DFT results

MgGeAsP in I2_12_12_1, orthorhombic / r2SCAN+rVV10 / formation energy -0.36 eV/atom
monoclinic V2O3 / r2SCAN+U (remark: the magnetic order is undecided) / net magnetization 0.00 Bohr magnetons per atom
ZrSn2O6 in P-31m, trigonal / r2SCAN / mean atomic volume 12.2 Å³ per atom
BaMnF5 in P2_12_12_1, orthorhombic / r2SCAN+U / mass density 4.79 g cm⁻³ / E_compound − E_competing phases -27 meV atom⁻¹